First-principles data

formula & symmetry & case & method & conduction band minimum below the vacuum level [eV] \\
\hline
wolframite-type magnesium molybdate & - & (010) face, film thickness 17.1 Å & WC & 3.9 \\
zirconium disulphide (ZrS₂) & R3̄m & two-dimensional structure, thickness of 2 layers & HISS & 5.2 \\